r2SCAN meta-GGA predicts that Pt3Al in P4/mbm has a calculated density of 17.23 g/cm^3, a signed distance to the hull of all other phases (positive above) of -37 meV/atom, a cohesive energy E_c of 5.89 eV/atom and a DOS at the Fermi level of 0.51 per eV per atom. In the lab, Pt3Al (phase not stated) shows a density of 17.453 g/cm³ (X-ray).